First-principles data

## P21 Te2O5(100) on P63/mmc BN(0001)
r2SCAN+rVV10 results
interface separation energy: 0.20 J/m2
minimum interfacial distance: 2.51 Å
interface dipole: 0.55 eV

## Si_Ga at the Pd(001)/GaN(0001) interface, 0.71 x 10^14 cm^-2
r2SCAN results
remark: carriers limit the shift; an idealized interface; this method failed its lab check on Si and Ge
n-type SBH modulation by the interfacial dopant, relative to the undoped contact: -0.28 eV